monoclinic KFePaO5 (space group C2/c) by r2SCAN+U => Fe–O nearest-neighbor distance 1.79 Å, Pa–O nearest-neighbor distance 2.12 Å, K–O nearest-neighbor distance 2.58 Å
orthorhombic Ca2Ir2Zn (space group Immm) by DFT (r2SCAN) => shortest Ir–Ir distance 2.51 Å, Ir–Zn nearest-neighbor distance 2.57 Å, Ca–Ir nearest-neighbor distance 3.04 Å
triclinic C6H9CdCl2N3S (space group P-1) by r2SCAN+rVV10 => formation enthalpy -0.26 eV atom⁻¹
La6NiRhIr2 (space group R3) by DFT (r2SCAN) => imaginary part of the interband dielectric function at 0.5 eV 53, imaginary part of the interband dielectric function at 0.75 eV 38, imaginary part of the interband dielectric function at 1 eV 35, imaginary part of the interband dielectric function at 1.25 eV 28, imaginary part of the interband dielectric function at 1.5 eV 21, imaginary part of the interband dielectric function at 2 eV 16